[HSE06] Bi₂NaSbO₆ in R3: calculated least direct gap = 4.44 eV, calculated band gap with spin-orbit coupling = 3.72 eV, calculated least direct gap with spin-orbit coupling = 3.76 eV
[r²SCAN+rVV10] C₉H₁₈N₄O₆ in P1: mean electron mass = 9.30 m_e
[r²SCAN] InAg₂La in P6₃/mmc: absorption of a small sphere in water (400 to 700 nm) = 23 μm²/μm³, absorption of a small sphere in water (700 to 1350 nm) = 7.4 μm²/μm³
[r²SCAN+rVV10] SrNaBr₂Cl in Cmcm: electron density of states mass = 0.40 m_e, effective density of conduction states at 300 K = 6.5e+18 per cm³, distance to the next conduction band = 0.19 eV, hole mass = 2.0 m_e, hole density of states mass = 3.3 m_e, effective density of valence states at 300 K = 1.5e+20 per cm³
[r²SCAN+rVV10] Bi₂Sr₆ON in Fm3̄m: colour CIELAB (L*) = 55, colour CIELAB (a*) = -4, colour CIELAB (b*) = -14, colour CIELAB (C*) = 14
[r²SCAN+rVV10] GeBr3Cl in Pmn21: energy of formation = -0.78 eV/atom
[HSE06] CaYbFeN2 in C2/m: calculated band gap = 0.48 eV
[r²SCAN shifted to the HSE06 gap+SOC] KH₂At in P2₁/m: refractive index at long wavelengths = 1.72, electronic permittivity = 2.95, refractive index at 589 nm = 1.78, birefringence at long wavelengths = 0.052, birefringence at 589 nm = 0.058, Abbe number = 16
[r²SCAN] ScTi3Sn2C2 in P3m1: mean Bader basin volume (Sc) = 10.7 Å³, mean Bader basin volume (Ti) = 10.0 Å³, mean Bader basin volume (Sn) = 27.4 Å³, mean Bader basin volume (C) = 14.7 Å³
[r²SCAN] TiScSr₂O₆ in C2/m: Curie temperature = 137 K, mean field temperature = 188 K, Curie Weiss temperature = 187 K, magnon bandwidth = 928 meV
[r²SCAN] SnMgF₄ in C2/c: energy above hull = 133 meV/atom, cohesive energy = 4.40 eV/atom, density = 4.37 g/cm³, formation energy with spin-orbit coupling = -2.981 eV/atom
[r²SCAN] MnNiPdGa in F-43m: magnetisation = 0.99 T, spin polarisation at Fermi level = -40 %